{"compound": "amorphous SiO₂ with 4.1×10¹⁴ OH/cm²", "system": "reaction [C5H13O2Si]* + Ru(tmm)(CO)3 → [C5H13O2Si]Ru(tmm)(CO)2* + CO (Ru(tmm)(CO)3 = tricarbonyl(trimethylenemethane)ruthenium) at a full inhibitor layer of trimethoxy(propyl)silane (bound by Si(nPr)(OMe)3 + H* → SiC5H13O2* + CH4O; 2.8 per nm²), less one molecule per cell,, 1.45 nm² supercell, gas pressure 10 Pa", "method": "transition-state theory on HSE06-D3(BJ)//r²SCAN+rVV10", "remark": "not checked against measurements; an unconfirmed saddle; one patch of a glass that a learned potential made; the slab has a lower form; with estimated vibrations", "log10(k/s⁻¹) from the adsorbed state at 250 °C": -8.5}
{"compound": "amorphous Si₃N₄ surface with 4.3 NH₂ nm⁻² and 4.3 NH nm⁻²", "system": "reaction N-H* + Ru(chd)(CO)3 → N-Ru(CO)3(chd·H)* (Ru(chd)(CO)3 = tricarbonyl(1,3-cyclohexadiene)ruthenium), 1.16 nm² supercell, gas pressure 10 Pa", "method": "transition-state theory on HSE06-D3(BJ)//r²SCAN+rVV10", "remark": "r2SCAN+rVV10 missed its lab check on sticking probabilities; a lower path may exist; its edge-sharing tetrahedra may be unusually reactive; one patch of a glass that a learned potential made; the slab has a lower form; with estimated vibrations", "log10(k/s⁻¹) from the adsorbed state at 250 °C": -9.2}
{"compound": "amorphous Al₂O₃ with 7.2×10¹⁴ OH/cm²", "system": "reaction Mo(cht)(CO)3 → Mo(cht)(CO)2* + CO (Mo(cht)(CO)3 = tricarbonyl(cycloheptatriene)molybdenum) at a full inhibitor layer of butylphosphonic acid (bound by BuPO3H2 + OH* → PC4H10O3* + H2O; 5.4 per nm²), 1.11 nm² supercell, gas pressure 10 Pa", "method": "transition-state theory on HSE06-D3(BJ)//r²SCAN+rVV10", "remark": "not checked against measurements; from a constrained structure, not a true saddle; one patch of a glass that a learned potential made; the reference layer relaxed to a lower form; the slab has a lower form; with estimated vibrations", "log10(k/s⁻¹) from the adsorbed state at 250 °C": -121.2}
{"compound": "Ru (0001), bare", "system": "reaction [C2H5S]* + Hf(NMe2)4 → NMe2* + [C2H5S]Hf(NMe2)3 (Hf(NMe2)4 = tetrakis(dimethylamido)hafnium) at a full inhibitor layer of ethanethiol (bound by EtSH → C2H5S* + ½ H2; 6.3 per nm²), 1.57 nm² supercell, gas pressure 10 Pa", "method": "transition-state theory on optB88-vdW//r²SCAN+rVV10", "remark": "not checked against measurements; an inhibitor lifts off the surface, over an unknown barrier; from a constrained structure, not a true saddle; with estimated vibrations", "log10(k/s⁻¹) from the adsorbed state at 250 °C": -33.5}
{"compound": "amorphous HfO₂ with 6.7×10¹⁴ OH/cm²", "system": "reaction O-[C3H9Si]* + Hf(NMe2)4 → O-Hf(NMe2)3* + [C3H9Si]NMe2 (Hf(NMe2)4 = tetrakis(dimethylamido)hafnium) at a full inhibitor layer of (dimethylamino)trimethylsilane (bound by SiMe3(NMe2) + H* → SiC3H9* + C2H7N; 2.5 per nm²), 1.19 nm² supercell, gas pressure 10 Pa", "method": "transition-state theory on ωB97M-V//r²SCAN+rVV10", "remark": "not checked against measurements; an unconfirmed saddle; one patch of a glass that a learned potential made; other bonds change too; with estimated vibrations", "log10(k/s⁻¹) from the adsorbed state at 250 °C": -6.8}
{"compound": "W (110), bare", "system": "reaction Mo(NtBu)2(NMe2)2 → Mo(NtBu)(NMe2)2* + NtBu* (Mo(NtBu)2(NMe2)2 = bis(tert-butylimido)bis(dimethylamido)molybdenum) at a full inhibitor layer of butanal (bound by butanal → C4H7O* + ½ H2; 4.0 per nm²), less one molecule per cell,, 1.48 nm² supercell, gas pressure 10 Pa", "method": "transition-state theory on optB88-vdW//r²SCAN+rVV10", "remark": "not checked against measurements; an unconfirmed saddle; its electronic state is in doubt; with estimated vibrations", "log10(k/s⁻¹) from the adsorbed state at 250 °C": -13.3}
{"compound": "Cu (111), bare", "system": "reaction [C2H3O2]* + HfI4 → I* + [C2H3O2]HfI3* at a full inhibitor layer of acetic acid (bound by AcOH → C2H3O2* + ½ H2; 6.7 per nm²), less one molecule per cell,, 1.48 nm² supercell, gas pressure 10 Pa", "method": "transition-state theory on rev-vdW-DF2//r²SCAN+rVV10", "remark": "not checked against measurements; from a constrained structure, not a true saddle; the top may be a constrained point on the way into the layer; with estimated vibrations", "log10(k/s⁻¹) from the adsorbed state at 250 °C": 5.8}